We ran r2SCAN on Ge on Si's site next to O on N's site in β-Si3N4 in P63/m and found that its association energy (positive if bound) for Ge_Si⁰ + O_N⁺ → (Ge_Si–O_N)⁺ is 0.06 eV.